Calculated properties

DFT (PBEsol) predicts that Sr2FeMoSe6 in Fm-3m has a volume of 23.7 Å³ per atom.

PET-OMat-S (machine-learned potential) predicts that B2Al2AsSb3 in Fmm2 has a lowest optical phonon at the zone centre (negative if imaginary) of 87.22 cm⁻¹.

mBJ predicts that diamond cubic Si in Fd-3m has a median energy of the optical transitions of 4.420 eV.

DFT (PBEsol) predicts that U2Cu4Bi5 in I4/mmm (remark: not the ground state) has a density of 12.07 g/cm³, a mean distance to the nearest neighbour of 2.853 Å, a lattice constant a of 4.492 Å, a lattice constant c of 24.20 Å and a mean distance from the Bi site to its first shell of neighbours of 2.995 Å.

DFT-LDA predicts that Zr3Nb3Ir2 in Pmm2 (under +3.38% shear between [100] and [001]) has a density of states within about 0.2 eV of the Fermi level of 0.847 states/eV per atom.

DFT-LDA gives InAl3P4 in P-4m2 (remark: doubtful) a mean electron effective mass of 0.33 electron masses.

HSE06 hybrid DFT gives Au6Sn2Bi3Sb in Amm2 (uniaxial [001] strain of -1.6%) a theoretical band gap of 0.00 eV.

SevenNet-0 (machine-learned potential) predicts that Pt5Ni3 in R-3m has a formation energy of -0.01 eV per atom.